Computed values

According to r2SCAN with HSE06 band edges, a substitutional Nb impurity at the Mo site in β-MoMgO4 (4i site, fractional coordinates 0.27, 0, 0.91, growth regime where this defect forms most readily) has a defect formation energy E^f for a mid-gap Fermi level of 1.52 eV.
At the r2SCAN with HSE06 band edges level, a substitutional Si impurity at the vanadium site in VTaO5 (space group P2_1/c) (4e site at (0.15, 0.74, 0.56), most favorable growth conditions for the defect) (remark: further charges may be stable) shows a defect formation energy E^f for a mid-gap Fermi level of 0.97 eV.
According to r2SCAN with HSE06 band edges, Ba on K's site in K3Zn2F7 (space group I4/mmm) (site 2a at 0 0 0, in the growth that favours it most) (remark: further charges may be stable) has a defect formation energy E^f for a mid-gap Fermi level of -0.73 eV.
According to r2SCAN with HSE06 band edges, a substitutional Fe impurity at the Ba site in Ba2NH (space group R-3m) (under the most favorable growth conditions for the defect) has a defect formation energy E^f for a mid-gap Fermi level of 0.81 eV.
According to r2SCAN with HSE06 band edges, a substitutional W impurity at the Sb site in SnAlSbO6 (space group P-31c) (under the most favorable growth conditions for the defect) (remark: further charges may be stable) has a defect formation energy E^f for a mid-gap Fermi level of -0.85 eV.
According to r2SCAN with HSE06 band edges, Sb on Ge's site in BaGe4O9 (space group P321) (site 6g at 0.15 0.66 0.59, in the growth that favours it most) (remark: The perfect crystal gains by a distortion that a defect or a carrier set off in another calculation, so it is probably unstable at 0 K, and these numbers are for the undistorted form) has a defect formation energy E^f for a mid-gap Fermi level of 0.31 eV.
According to r2SCAN with HSE06 band edges, an O vacancy in 1:2 ordered perovskite Nb2MgBa3O9 (6i site, fractional coordinates 0.17, 0.83, 0.67, growth regime where this defect forms most readily) (remark: further charges may be stable) has a defect formation energy E^f for a mid-gap Fermi level of -2.08 eV.
According to r2SCAN with HSE06 band edges, W on Nb's site in LaMg2NbN4 (space group Pmn21) (in the growth that favours it most) (remark: further charges may be stable) has a defect formation energy E^f for a mid-gap Fermi level of -0.45 eV.
At the r2SCAN with HSE06 band edges level, a substitutional Mg impurity at the Y site in Cs3YP2O8 (space group P2_1) (2a site (0.34, 0.79, 0.34), most favorable growth conditions for the defect) (remark: further charges may be stable) shows a defect formation energy E^f for a mid-gap Fermi level of -0.17 eV.
At the r2SCAN with HSE06 band edges level, a substitutional O impurity at the N site in Hf3N4 (space group C2/m) (4i site, fractional coordinates 0.15, 0, 0.34, growth regime where this defect forms most readily) (remark: further charges may be stable) shows a defect formation energy E^f for a mid-gap Fermi level of -0.79 eV.
At the r2SCAN with HSE06 band edges level, antisite Mg on the Ga sublattice in Ga2MgO4 (space group P4_122) (Wyckoff position 4b at (0.5, 0.24, 0), most favourable chemical potential limit for the defect) shows a defect formation energy E^f for a mid-gap Fermi level of 0.57 eV.
At the r2SCAN with HSE06 band edges level, antisite Ba on the Sn sublattice in Sn3Ba4O10 (space group I4/mmm) (2a site (0, 0, 0), most favorable growth conditions for the defect) shows a defect formation energy E^f for a mid-gap Fermi level of 4.91 eV.